formula & space group & functional & remark & static dielectric constant \\
\hline
SbPO₅ & P4/nmm, #129 & PBEsol & - & 10.0 \\
double perovskite Ba2ScTaO6 & Fm-3m & LDA & - & 38.5 \\
Cs₃KLi₂P₂ & Pm, #6 & PBEsol & doubtful & 15.7 \\
Cs₂Li₄BrCl₅ & I4̄2m, #121 & PBEsol & - & 6.0 \\